Simulation summary

formula  system  method  remark  result
otherwise H-passivated (110) surface of Si  band of the wag of SiH2 bonded to two Si (one mode per cell) at the reacting site before the step Si2H5* → SiH* + SiH4(g) (at two bonded surface atoms (Si-Si2H5 and Si-H)), supercell cross-section 1.3 nm²  rev-vdW-DF2  not checked against measurements  surface-normal component of the infrared intensity per cell 72 km/mol
α-cristobalite SiO2(101) with 4.9 single silanols per nm²  band of the antisymmetric Si-O stretch of O bonded to two Si (one mode per cell) at the reacting site after the step O-SiH3* + H2O → O-SiH2(OH)* + H2 (earlier: SiH3(NiPr2) binds at O-H and loses NiPr2 as HNiPr2), 1.6 nm² cell  DFT-PBEsol  not checked against measurements; the product may have lower forms  surface-normal component of the infrared intensity per cell 270 km/mol
β-Si3N4(0001) with 6.0 Si-H and 6.0 NH per nm²  band of the Si-H stretch of SiH bonded to three N (9 modes per cell), supercell cross-section 1.5 nm²  DFT-PBEsol  not checked against measurements; rough, from few k-points  IR intensity per cell summed over both in-plane directions 1300 km/mol
hydroxylated monoclinic HfO2(-111), with 2.3 terminal OH and 2.3 bridging OH per nm²  band of the O-H stretch of hydrogen-bonded OH bonded to two Hf (one mode per cell) at the reacting site before the step O-H* + ZnEt2 → O-ZnEt* + C2H6, 1.3 nm² cell  r2SCAN+rVV10  not checked against measurements  surface-normal component of the infrared intensity per cell 38 km/mol